DFT results

crystal	symmetry	functional	Raman shift of the strongest line above 50 cm⁻¹ [cm⁻¹]	highest zone-centre vibrational wavenumber excluding the longitudinal-optical (LO) shift [cm⁻¹]
MoBe2	Fd-3m	r²SCAN	211	717